First-principles data

Formula & Space group & Functional & Calculated G₀W₀ quasiparticle band gap [eV] \\
\hline
Al₂WO₆ & P312 & derived from G0W0@r²SCAN & 4.43 \\